{"formula": "indium gallium zinc oxide", "sg": "P2/m, monoclinic", "case": "substitutional yttrium on the gallium site (Y_Ga), 0 charge state, Ga and Zn arranged in ordered rows", "xc": "r2SCAN meta-GGA", "mean QTAIM charge q(O) of 3 atoms 2.1 Å from the centre of the defect [e]": -1.33, "net atomic charge from Bader analysis for one O atom 2.2 Å from the center of the defect [e]": -1.35, "net atomic charge from Bader analysis for one O atom 2.3 Å from the center of the defect [e]": -1.35, "net atomic charge from Bader analysis for one Ga atom 3.2 Å from the center of the defect [e]": 1.93, "mean QTAIM charge q(Zn) of 2 atoms 3.2 Å from the centre of the defect [e]": 1.33, "mean QTAIM charge q(Zn) of 4 atoms 3.4 Å from the centre of the defect [e]": 1.32}
{"formula": "additional O atom in a-TaC", "case": "one simulation box, in the deepest energy well, surrounded by Ta at 2.02, 2.09, 2.10 and 2.10 Å", "xc": "r2SCAN meta-GGA", "remark": "a most stable site has a host atom moved to another place, and a lower one may have been missed; a learned potential made the glass", "Bader atomic charge q(O) [e]": -1.30, "estimated oxygen partial volume v_O [Å^3]": 6.2, "maximum host-atom displacement d_max (found for carbon) [Å]": 2.31}
{"formula": "rutile tin(IV) oxide", "sg": "P4_2/mnm, tetragonal", "case": "pair made of substitutional indium on the tin site and hydrogen in an interstitial position (In_Sn–H_i), charge 0, atom: O with 2 Sn at 2.02 to 2.03 Å and 1 In at 2.14 Å, 2.1 Å from the defect", "xc": "r2SCAN meta-GGA", "ground-state q_Bader(O) [e]": -1.28, "Bader charge difference Δq of O (defective minus pristine crystal) [e]": 0.01}
{"formula": "amorphous SiO2 after drying, with 1.4 free OH/nm² and exposed, strained Si centers", "case": "surface O atom (bonded to Si, and to Mo of the adsorbate; 0.9 Å below the adsorbate-free surface's top heavy atom) beside reacted Mo(NMe2)4 (split into C6H18MoN3 (on O) and C2H6N (on Si)), surface coverage 0.69 nm⁻²", "xc": "r2SCAN on r2SCAN+rVV10 geometries", "remark": "one small patch, and a learned potential made the glass; the surface is metastable, as it has a lower form; other products may be lower", "Bader atomic charge q(O) in the electronic ground state [e]": -1.48, "final-state partial charge on O from Bader analysis, including the charge of the core hole [e]": -0.86}
{"formula": "bixbyite diindium trioxide", "case": "pair made of substitutional gallium on the indium site and an oxygen-site vacancy (Ga_In–V_O), q = +2, 6-fold coordinated In site, host In–O bond lengths 2.13–2.23 Å", "xc": "r2SCAN meta-GGA", "net atomic charge from Bader analysis for one O atom 1.8 Å from the center of the defect [e]": -1.28, "net atomic charge from Bader analysis for one O atom 1.9 Å from the center of the defect [e]": -1.28, "net atomic charge from Bader analysis for one O atom 2.0 Å from the center of the defect [e]": -1.28, "net atomic charge from Bader analysis for one O atom 2.7 Å from the center of the defect [e]": -1.28, "mean QTAIM charge q(In) of 3 atoms 2.8 Å from the centre of the defect [e]": 1.86, "net atomic charge from Bader analysis for one O atom 3.1 Å from the center of the defect [e]": -1.30}
{"formula": "bare Ru(0001)", "case": "O atom (in C4H10AlO; bonded to C and Al, and to Ru of the surface) of reacted AlMe2(OiPr) (split into C4H10AlO (on Ru) and CH3 (on Ru)), coverage 0.99 per nm²", "xc": "r2SCAN on r2SCAN+rVV10 geometries", "remark": "other products may be lower", "Bader atomic charge q(O) in the electronic ground state [e]": -1.32, "final-state partial charge on O from Bader analysis, including the charge of the core hole [e]": -0.81, "increase in the adsorbate's Bader electron population with the core hole (an overestimate of the charge transfer)": 0.58}
{"formula": "MgO", "sg": "Fm-3m", "case": "vacancy of Mg next to interstitial H, charge -1", "xc": "r2SCAN meta-GGA", "net atomic charge from Bader analysis for one O atom 1.5 Å from the center of the defect [e]": -1.57, "mean QTAIM charge q(O) of 4 atoms 2.3 Å from the centre of the defect [e]": -1.64, "mean QTAIM charge q(Mg) of 4 atoms 2.7 Å from the centre of the defect [e]": 1.67, "net atomic charge from Bader analysis for one O atom 2.7 Å from the center of the defect [e]": -1.64, "net atomic charge from Bader analysis for one Mg atom 2.9 Å from the center of the defect [e]": 1.67, "mean QTAIM charge q(Mg) of 4 atoms 3.3 Å from the centre of the defect [e]": 1.67}
{"formula": "(2×1)-reconstructed Ge(100) surface with one Ge–OH and one Ge–H per dimer, all Ge–OH on the same side of the row", "case": "surface O atom (bonded to Ge, and to Hf of the adsorbate; level with the adsorbate-free surface's top heavy atom) beside the adsorbed product of the step O-H* + Hf(NMe2)4 → O-Hf(NMe2)3* + HNMe2, surface coverage 0.78 nm⁻²", "xc": "r2SCAN on r2SCAN+rVV10 geometries", "remark": "the product may have lower forms", "Bader atomic charge q(O) in the electronic ground state [e]": -1.27, "final-state partial charge on O from Bader analysis, including the charge of the core hole [e]": -0.76}
{"formula": "hydroxylated wurtzite ZnO(0001) (5.6 bridging OH/nm²)", "case": "surface O atom (bonded to Zn, and to Sn of the adsorbate; accepting an H bond from O; 0.5 Å above the adsorbate-free surface's top heavy atom) beside the adsorbed product of the step O-H* + Sn(NMe2)4 → O-Sn(NMe2)3* + HNMe2, surface coverage 0.92 nm⁻²", "xc": "r2SCAN on r2SCAN+rVV10 geometries", "remark": "the slab has an unscreened polarization field; the product may have lower forms", "Bader atomic charge q(O) in the electronic ground state [e]": -1.24, "final-state partial charge on O from Bader analysis, including the charge of the core hole [e]": -0.77}
{"formula": "hydrogen-passivated Si0.5Ge0.5(100)-2×1 surface (one H on each dimer atom)", "case": "O atom (in C5H3F6O2; bonded to H and C; donating an H bond to O) of reacted hexafluoroacetylacetone (enol) (turned into C5H3F6O2 (with H from the slab, on Si)), surface coverage 0.82 nm⁻²", "xc": "r2SCAN on r2SCAN+rVV10 geometries", "remark": "one random arrangement of the alloy; other products may be lower", "Bader atomic charge q(O) in the electronic ground state [e]": -1.20, "final-state partial charge on O from Bader analysis, including the charge of the core hole [e]": -0.71, "increase in the adsorbate's Bader electron population with the core hole (an overestimate of the charge transfer)": 0.10}
{"formula": "clean Rh(111) surface", "case": "O atom (bonded to C) of intact adsorbed CO, surface coverage 1.01 nm⁻²", "xc": "r2SCAN on r2SCAN+rVV10 geometries", "Bader atomic charge q(O) in the electronic ground state [e]": -1.10, "final-state partial charge on O from Bader analysis, including the charge of the core hole [e]": -0.72, "increase in the adsorbate's Bader electron population with the core hole (an overestimate of the charge transfer)": 0.85}
{"formula": "sapphire (aluminum(III) oxide)", "case": "substitutional sodium on the aluminum site (Na_Al), q = -2", "xc": "r2SCAN meta-GGA", "net atomic charge from Bader analysis for one O atom 4.2 Å from the center of the defect [e]": -1.68}
{"formula": "cubic Sc2O3", "sg": "Ia-3", "case": "N on O's site next to a vacancy of O, charge +1, atom: O with 4 Sc at 1.97 to 2.21 Å, 4.3 Å from the defect", "xc": "r2SCAN meta-GGA", "ground-state q_Bader(O) [e]": -1.35, "Bader charge difference Δq of O (defective minus pristine crystal) [e]": 0.03}
{"formula": "TiN(001)/amorphous HfO2/TiN(001)", "case": "O atom (bonded to 2 Hf at 1.91 to 2.03 Å with an angle of 126°; 4.3 Å into the amorphous HfO2 from the electrode's outer plane) in a stack", "xc": "r2SCAN meta-GGA", "remark": "one small model of the interface; the stack has a lower, rebuilt form", "net atomic charge of O from Bader analysis of the ground state [e]": -1.29, "on-site electron population difference, core-hole state minus ground state, in bands within ~1 eV of EF": 0.00}
{"formula": "TiN(001)/a-Al2O3/TiN(001) (+5.2 O/nm²)", "case": "O atom (bonded to 3 Al at 1.75 to 1.97 Å; 5.5 Å into the amorphous Al2O3 from the electrode's outer plane) in a stack", "xc": "r2SCAN meta-GGA", "remark": "one small model of the interface; the stack has a lower, rebuilt form", "net atomic charge of O from Bader analysis of the ground state [e]": -1.73, "on-site electron population difference, core-hole state minus ground state, in bands within ~1 eV of EF": 0.00}
{"formula": "monoclinic hafnium(IV) oxide", "case": "pair made of substitutional zirconium on the hafnium site and hydrogen in an interstitial position (Zr_Hf–H_i), q = +1", "xc": "r2SCAN meta-GGA", "net atomic charge from Bader analysis for one O atom 1.2 Å from the center of the defect [e]": -1.34, "net atomic charge from Bader analysis for one O atom 1.8 Å from the center of the defect [e]": -1.36, "mean QTAIM charge q(O) of 2 atoms 2.1 Å from the centre of the defect [e]": -1.33, "net atomic charge from Bader analysis for one O atom 2.6 Å from the center of the defect [e]": -1.31, "net atomic charge from Bader analysis for one Hf atom 2.7 Å from the center of the defect [e]": 2.64, "net atomic charge from Bader analysis for one O atom 2.7 Å from the center of the defect [e]": -1.30}
{"formula": "β-Ga2O3", "sg": "C2/m", "case": "Zn on Ga's site, charge -1, on the Ga site with 6 O at 1.94 to 2.07 Å, atom: O with 2 Ga at 1.81 to 1.90 Å and 1 Zn at 2.03 Å, 2.0 Å from the defect", "xc": "r2SCAN meta-GGA", "ground-state q_Bader(O) [e]": -1.29, "Bader charge difference Δq of O (defective minus pristine crystal) [e]": 0.01}
{"formula": "clean Ta(110) surface", "case": "O atom (in C8H10O2Ru; bonded to C, and to 3 Ta of the surface; one of 2 alike) of the adsorbed product of the step Ru(dmbd)(CO)3 → Ru(dmbd)(CO)2* + CO* (dmbd = 2,3-dimethylbutadiene), surface coverage 0.81 nm⁻²", "xc": "r2SCAN on r2SCAN+rVV10 geometries", "remark": "the product may have lower forms", "Bader atomic charge q(O) in the electronic ground state [e]": -1.22, "final-state partial charge on O from Bader analysis, including the charge of the core hole [e]": -0.79, "increase in the adsorbate's Bader electron population with the core hole (an overestimate of the charge transfer)": 0.75, "peak-to-peak variation of the initial-state oxygen 1s shift among like atoms [eV]": 0.08}
{"formula": "clean Mo(110) surface", "case": "O atom (bonded to C and Al, and to 2 Mo of the surface) of intact adsorbed AlMe2(OiPr), surface coverage 0.89 nm⁻²", "xc": "r2SCAN on r2SCAN+rVV10 geometries", "remark": "at best metastable, as a reacted form is lower", "Bader atomic charge q(O) in the electronic ground state [e]": -1.34, "final-state partial charge on O from Bader analysis, including the charge of the core hole [e]": -0.83, "increase in the adsorbate's Bader electron population with the core hole (an overestimate of the charge transfer)": 0.55}
{"formula": "m-zirconium(IV) oxide", "case": "pair made of substitutional germanium on the zirconium site and the oxygen self-interstitial (Ge_Zr–O_i), q = -2, 3-fold coordinated O site, host O–Zr bond lengths 2.05–2.16 Å", "xc": "r2SCAN meta-GGA", "net atomic charge from Bader analysis for one O atom 1.3 Å from the center of the defect [e]": -1.29, "net atomic charge from Bader analysis for one O atom 1.6 Å from the center of the defect [e]": -1.27, "net atomic charge from Bader analysis for one Zr atom 1.9 Å from the center of the defect [e]": 2.65, "net atomic charge from Bader analysis for one O atom 2.0 Å from the center of the defect [e]": -1.33, "net atomic charge from Bader analysis for one Zr atom 2.0 Å from the center of the defect [e]": 2.64, "net atomic charge from Bader analysis for one O atom 2.1 Å from the center of the defect [e]": -1.31}
{"formula": "4H-SiC", "sg": "P63mc", "case": "As on Si's site next to O on C's site, 4H polytype, charge +1, on the C site with 4 Si at 1.88 to 1.90 Å and the Si site with 4 C at 1.88 to 1.89 Å, atom: O with 3 Si at 1.78 to 1.83 Å, part of the defect", "xc": "r2SCAN meta-GGA", "ground-state q_Bader(O) [e]": -1.71}
{"formula": "tetragonal strontium titanium trioxide", "sg": "I4/mcm, tetragonal", "case": "pair made of a strontium-site vacancy and hydrogen in an interstitial position (V_Sr–H_i), charge -1, atom: O with 1 H at 0.97 Å, 2 Ti at 2.11 Å and 2 Sr at 2.78 to 2.80 Å, 1.0 Å from the defect", "xc": "r2SCAN meta-GGA", "ground-state q_Bader(O) [e]": -1.36, "Bader charge difference Δq of O (defective minus pristine crystal) [e]": -0.05}
{"formula": "Ir(111), with a quarter layer of O in fcc hollows (2×2)", "case": "O atom (bonded to O, and to 2 Ir of the surface) of intact adsorbed O3, coverage 0.98 per nm²", "xc": "r2SCAN on r2SCAN+rVV10 geometries", "remark": "at best metastable, as a reacted form is lower", "Bader atomic charge q(O) in the electronic ground state [e]": -0.40, "final-state partial charge on O from Bader analysis, including the charge of the core hole [e]": -0.30, "increase in the adsorbate's Bader electron population with the core hole (an overestimate of the charge transfer)": 0.82}
{"formula": "bare RuAl(110)", "case": "O atom (in OS; bonded to S, and to Al and Ru of the surface) of reacted SOCl2 (split into OS (on Al and Ru) and 2 × Cl (on Al and Ru)), coverage 1.00 per nm²", "xc": "r2SCAN on r2SCAN+rVV10 geometries", "remark": "other products may be lower", "Bader atomic charge q(O) in the electronic ground state [e]": -1.18, "final-state partial charge on O from Bader analysis, including the charge of the core hole [e]": -0.80, "increase in the adsorbate's Bader electron population with the core hole (an overestimate of the charge transfer)": 0.80}